Simulation summary

Q: What does RPBE give for a pseudomorphic Ru overlayer on Ir(100) (remark: the same calculation in r2SCAN+rVV10 missed its lab check on wetting)?
A: The film growth energy per atom for ML 1 with unstrained bulk metal as the reference (negative sign = wetting) is 0.17 eV, the layer 2 addition energy per atom, relative to the equilibrium bulk metal is 0.02 eV, the layer 3 addition energy per atom, relative to the equilibrium bulk metal is 0.13 eV, the first-monolayer wetting energy per unit area relative to the bulk metal (negative = wetting) is 0.36 J/m², the E_b(1 ML) = (E_slab + N E_atom − E_ML/slab)/N is 5.81 eV and the energy per atom to bury the first monolayer beneath the top substrate layer is -0.32 eV.

Q: What does rev-vdW-DF2 give for pseudomorphic Ta on Fe(100) (remark: the same calculation in r2SCAN+rVV10 missed its lab check on wetting)?
A: The film growth energy per atom for ML 1 with unstrained bulk metal as the reference (negative sign = wetting) is 0.02 eV, the layer 2 addition energy per atom, relative to the equilibrium bulk metal is 0.08 eV, the layer 3 addition energy per atom, relative to the equilibrium bulk metal is 0.18 eV, the first-monolayer wetting energy per unit area relative to the bulk metal (negative = wetting) is 0.03 J/m², the E_b(1 ML) = (E_slab + N E_atom − E_ML/slab)/N is 8.24 eV and the energy per atom to bury the first monolayer beneath the top substrate layer is 0.03 eV.

Task: estimate the rev-vdW-DF2 result for a pseudomorphic Pt film on monolayer WSe2 (remark: the same calculation in r2SCAN+rVV10 missed its lab check on wetting).
Answer: film growth energy per atom for ML 1 with unstrained bulk metal as the reference (negative sign = wetting) 2.40 eV, layer 2 addition energy per atom, relative to the equilibrium bulk metal 0.28 eV, layer 3 addition energy per atom, relative to the equilibrium bulk metal 0.15 eV and first-monolayer wetting energy per unit area relative to the bulk metal (negative = wetting) 4.06 J/m²

Q: What does RPBE give for a pseudomorphic Os overlayer on Ir(100) (remark: the same calculation in r2SCAN+rVV10 missed its lab check on wetting)?
A: The film growth energy per atom for ML 1 with unstrained bulk metal as the reference (negative sign = wetting) is 0.57 eV, the layer 2 addition energy per atom, relative to the equilibrium bulk metal is 0.01 eV, the layer 3 addition energy per atom, relative to the equilibrium bulk metal is 0.17 eV, the first-monolayer wetting energy per unit area relative to the bulk metal (negative = wetting) is 1.20 J/m², the E_b(1 ML) = (E_slab + N E_atom − E_ML/slab)/N is 7.03 eV and the energy per atom to bury the first monolayer beneath the top substrate layer is -0.65 eV.

Task: estimate the r2SCAN+rVV10 result for a pseudomorphic Co overlayer on Fe(110) (remark: this method missed its lab check on wetting; the reference is hcp Co, though this method puts fcc lower).
Answer: film growth energy per atom for ML 1 with unstrained bulk metal as the reference (negative sign = wetting) -0.26 eV, layer 2 addition energy per atom, relative to the equilibrium bulk metal 0.02 eV, layer 3 addition energy per atom, relative to the equilibrium bulk metal -0.05 eV and first-monolayer wetting energy per unit area relative to the bulk metal (negative = wetting) -0.73 J/m²

Q: What does rev-vdW-DF2 give for a pseudomorphic Zr film on monolayer MoS2 (remark: the same calculation in r2SCAN+rVV10 missed its lab check on wetting)?
A: The film growth energy per atom for ML 1 with unstrained bulk metal as the reference (negative sign = wetting) is 0.76 eV, the layer 2 addition energy per atom, relative to the equilibrium bulk metal is -0.20 eV, the layer 3 addition energy per atom, relative to the equilibrium bulk metal is 0.02 eV, the first-monolayer wetting energy per unit area relative to the bulk metal (negative = wetting) is 1.40 J/m² and the E_b(1 ML) = (E_slab + N E_atom − E_ML/slab)/N is 5.59 eV.

Q: What does GGA-PBEsol give for a pseudomorphic Co overlayer on Mo(110) (remark: the same calculation in r2SCAN+rVV10 missed its lab check on wetting)?
A: The film growth energy per atom for ML 1 with unstrained bulk metal as the reference (negative sign = wetting) is 0.13 eV, the layer 2 addition energy per atom, relative to the equilibrium bulk metal is 0.34 eV, the layer 3 addition energy per atom, relative to the equilibrium bulk metal is 0.38 eV, the first-monolayer wetting energy per unit area relative to the bulk metal (negative = wetting) is 0.30 J/m² and the E_b(1 ML) = (E_slab + N E_atom − E_ML/slab)/N is 5.69 eV.

Q: What does rev-vdW-DF2 give for a pseudomorphic Ag overlayer on Al(110) (remark: the same calculation in r2SCAN+rVV10 missed its lab check on wetting)?
A: The film growth energy per atom for ML 1 with unstrained bulk metal as the reference (negative sign = wetting) is -0.14 eV, the layer 2 addition energy per atom, relative to the equilibrium bulk metal is 0.11 eV, the layer 3 addition energy per atom, relative to the equilibrium bulk metal is 0.00 eV, the first-monolayer wetting energy per unit area relative to the bulk metal (negative = wetting) is -0.19 J/m², the E_b(1 ML) = (E_slab + N E_atom − E_ML/slab)/N is 2.91 eV and the energy per atom to bury the first monolayer beneath the top substrate layer is 0.10 eV.

Q: What does RPBE give for a pseudomorphic Co overlayer on Ru(0001) (remark: the same calculation in r2SCAN+rVV10 missed its lab check on wetting)?
A: The film growth energy per atom for ML 1 with unstrained bulk metal as the reference (negative sign = wetting) is 0.06 eV, the layer 2 addition energy per atom, relative to the equilibrium bulk metal is 0.09 eV, the layer 3 addition energy per atom, relative to the equilibrium bulk metal is 0.19 eV, the first-monolayer wetting energy per unit area relative to the bulk metal (negative = wetting) is 0.15 J/m², the E_b(1 ML) = (E_slab + N E_atom − E_ML/slab)/N is 4.29 eV and the energy per atom to bury the first monolayer beneath the top substrate layer is 0.30 eV.

Task: estimate the r2SCAN+rVV10 result for pseudomorphic Ir on W(100) (remark: this method missed its lab check on wetting; the slab's magnetism may be an artefact).
Answer: film growth energy per atom for ML 1 with unstrained bulk metal as the reference (negative sign = wetting) -1.08 eV, layer 2 addition energy per atom, relative to the equilibrium bulk metal 0.84 eV, layer 3 addition energy per atom, relative to the equilibrium bulk metal 0.53 eV, first-monolayer wetting energy per unit area relative to the bulk metal (negative = wetting) -1.73 J/m², E_b(1 ML) = (E_slab + N E_atom − E_ML/slab)/N 8.66 eV and energy per atom to bury the first monolayer beneath the top substrate layer 1.44 eV

Q: What does r2SCAN+rVV10 give for a pseudomorphic Ag film on monolayer MoS2 (remark: this method missed its lab check on wetting)?
A: The film growth energy per atom for ML 1 with unstrained bulk metal as the reference (negative sign = wetting) is 0.96 eV, the layer 2 addition energy per atom, relative to the equilibrium bulk metal is 0.15 eV, the layer 3 addition energy per atom, relative to the equilibrium bulk metal is 0.02 eV, the first-monolayer wetting energy per unit area relative to the bulk metal (negative = wetting) is 1.76 J/m² and the E_b(1 ML) = (E_slab + N E_atom − E_ML/slab)/N is 2.21 eV.

Q: What does rev-vdW-DF2 give for pseudomorphic V on Rh(100) (remark: the same calculation in r2SCAN+rVV10 missed its lab check on wetting)?
A: The film growth energy per atom for ML 1 with unstrained bulk metal as the reference (negative sign = wetting) is -0.10 eV, the first-monolayer wetting energy per unit area relative to the bulk metal (negative = wetting) is -0.22 J/m² and the energy per atom to bury the first monolayer beneath the top substrate layer is -1.15 eV.

Task: estimate the rev-vdW-DF2 result for pseudomorphic Os on bare TiN(111), ending in Ti (remark: the same calculation in r2SCAN+rVV10 missed its lab check on wetting; the slab's magnetism may be an artefact).
Answer: film growth energy per atom for ML 1 with unstrained bulk metal as the reference (negative sign = wetting) 0.15 eV, layer 2 addition energy per atom, relative to the equilibrium bulk metal 0.84 eV, layer 3 addition energy per atom, relative to the equilibrium bulk metal 0.32 eV, first-monolayer wetting energy per unit area relative to the bulk metal (negative = wetting) 0.30 J/m² and E_b(1 ML) = (E_slab + N E_atom − E_ML/slab)/N 8.57 eV

Task: estimate the GGA-PBEsol result for pseudomorphic Zn on Ta(100) (remark: the same calculation in r2SCAN+rVV10 missed its lab check on wetting).
Answer: film growth energy per atom for ML 1 with unstrained bulk metal as the reference (negative sign = wetting) -0.74 eV, layer 2 addition energy per atom, relative to the equilibrium bulk metal -0.07 eV, layer 3 addition energy per atom, relative to the equilibrium bulk metal 0.02 eV, first-monolayer wetting energy per unit area relative to the bulk metal (negative = wetting) -1.09 J/m², E_b(1 ML) = (E_slab + N E_atom − E_ML/slab)/N 2.32 eV and energy per atom to bury the first monolayer beneath the top substrate layer 1.50 eV

Task: estimate the r2SCAN+rVV10 result for a pseudomorphic Ni overlayer on W(100) (remark: this method missed its lab check on wetting; the slab's magnetism may be an artefact).
Answer: film growth energy per atom for ML 1 with unstrained bulk metal as the reference (negative sign = wetting) -0.77 eV, layer 2 addition energy per atom, relative to the equilibrium bulk metal -0.09 eV, layer 3 addition energy per atom, relative to the equilibrium bulk metal 0.38 eV, first-monolayer wetting energy per unit area relative to the bulk metal (negative = wetting) -1.23 J/m², E_b(1 ML) = (E_slab + N E_atom − E_ML/slab)/N 5.62 eV and energy per atom to bury the first monolayer beneath the top substrate layer 1.17 eV

Q: What does r2SCAN+rVV10 give for a pseudomorphic Mo overlayer on V(110) (remark: this method missed its lab check on wetting; the program warned about an electronic state; the slab's magnetism may be an artefact)?
A: The film growth energy per atom for ML 1 with unstrained bulk metal as the reference (negative sign = wetting) is -0.08 eV, the first-monolayer wetting energy per unit area relative to the bulk metal (negative = wetting) is -0.20 J/m², the E_b(1 ML) = (E_slab + N E_atom − E_ML/slab)/N is 6.07 eV and the energy per atom to bury the first monolayer beneath the top substrate layer is 0.11 eV.

Q: What does r2SCAN+rVV10 give for pseudomorphic W on Ag(100) (remark: this method missed its lab check on wetting)?
A: The film growth energy per atom for ML 1 with unstrained bulk metal as the reference (negative sign = wetting) is 2.85 eV, the layer 2 addition energy per atom, relative to the equilibrium bulk metal is 0.13 eV, the layer 3 addition energy per atom, relative to the equilibrium bulk metal is 0.71 eV, the first-monolayer wetting energy per unit area relative to the bulk metal (negative = wetting) is 5.49 J/m², the E_b(1 ML) = (E_slab + N E_atom − E_ML/slab)/N is 5.50 eV and the energy per atom to bury the first monolayer beneath the top substrate layer is -0.85 eV.

Task: estimate the GGA-PBEsol result for a pseudomorphic V overlayer on Co(0001) (remark: the same calculation in r2SCAN+rVV10 missed its lab check on wetting).
Answer: film growth energy per atom for ML 1 with unstrained bulk metal as the reference (negative sign = wetting) 0.34 eV, layer 2 addition energy per atom, relative to the equilibrium bulk metal 0.17 eV, layer 3 addition energy per atom, relative to the equilibrium bulk metal 0.28 eV and first-monolayer wetting energy per unit area relative to the bulk metal (negative = wetting) 1.05 J/m²

Q: What does rev-vdW-DF2 give for a pseudomorphic Al film on monolayer WSe2 (remark: the same calculation in r2SCAN+rVV10 missed its lab check on wetting)?
A: The film growth energy per atom for ML 1 with unstrained bulk metal as the reference (negative sign = wetting) is 1.11 eV, the layer 2 addition energy per atom, relative to the equilibrium bulk metal is 0.31 eV, the layer 3 addition energy per atom, relative to the equilibrium bulk metal is 0.13 eV, the first-monolayer wetting energy per unit area relative to the bulk metal (negative = wetting) is 1.88 J/m² and the E_b(1 ML) = (E_slab + N E_atom − E_ML/slab)/N is 2.23 eV.

Q: What does r2SCAN+rVV10 give for a pseudomorphic W overlayer on Mo(100) (remark: this method missed its lab check on wetting; the program warned about an electronic state; the slab's magnetism may be an artefact)?
A: The film growth energy per atom for ML 1 with unstrained bulk metal as the reference (negative sign = wetting) is 0.50 eV, the layer 2 addition energy per atom, relative to the equilibrium bulk metal is 0.07 eV, the first-monolayer wetting energy per unit area relative to the bulk metal (negative = wetting) is 0.81 J/m², the E_b(1 ML) = (E_slab + N E_atom − E_ML/slab)/N is 7.85 eV and the energy per atom to bury the first monolayer beneath the top substrate layer is -0.51 eV.

Q: What does rev-vdW-DF2 give for a pseudomorphic Pd film on monolayer WSe2 (remark: the same calculation in r2SCAN+rVV10 missed its lab check on wetting)?
A: The film growth energy per atom for ML 1 with unstrained bulk metal as the reference (negative sign = wetting) is 1.55 eV, the layer 2 addition energy per atom, relative to the equilibrium bulk metal is 0.49 eV, the layer 3 addition energy per atom, relative to the equilibrium bulk metal is 0.26 eV, the first-monolayer wetting energy per unit area relative to the bulk metal (negative = wetting) is 2.63 J/m² and the E_b(1 ML) = (E_slab + N E_atom − E_ML/slab)/N is 2.47 eV.

Task: estimate the rev-vdW-DF2 result for a pseudomorphically strained Nb thin film on an adsorbate-free TiN(100) substrate (remark: the same calculation in r2SCAN+rVV10 missed its lab check on wetting).
Answer: film growth energy per atom for ML 1 with unstrained bulk metal as the reference (negative sign = wetting) 0.69 eV, layer 2 addition energy per atom, relative to the equilibrium bulk metal 0.18 eV, layer 3 addition energy per atom, relative to the equilibrium bulk metal 0.22 eV and first-monolayer wetting energy per unit area relative to the bulk metal (negative = wetting) 1.25 J/m²

Task: estimate the RPBE result for a pseudomorphic Co overlayer on Cu(111) (remark: the same calculation in r2SCAN+rVV10 missed its lab check on wetting).
Answer: film growth energy per atom for ML 1 with unstrained bulk metal as the reference (negative sign = wetting) 0.53 eV, layer 2 addition energy per atom, relative to the equilibrium bulk metal -0.13 eV, layer 3 addition energy per atom, relative to the equilibrium bulk metal 0.12 eV, first-monolayer wetting energy per unit area relative to the bulk metal (negative = wetting) 1.46 J/m², E_b(1 ML) = (E_slab + N E_atom − E_ML/slab)/N 3.82 eV and energy per atom to bury the first monolayer beneath the top substrate layer -0.19 eV

Q: What does GGA-PBEsol give for pseudomorphic Mg on bare ZrN(100) (remark: the same calculation in r2SCAN+rVV10 missed its lab check on wetting)?
A: The film growth energy per atom for ML 1 with unstrained bulk metal as the reference (negative sign = wetting) is -0.11 eV, the layer 2 addition energy per atom, relative to the equilibrium bulk metal is 0.03 eV, the layer 3 addition energy per atom, relative to the equilibrium bulk metal is 0.03 eV, the first-monolayer wetting energy per unit area relative to the bulk metal (negative = wetting) is -0.17 J/m² and the E_b(1 ML) = (E_slab + N E_atom − E_ML/slab)/N is 1.82 eV.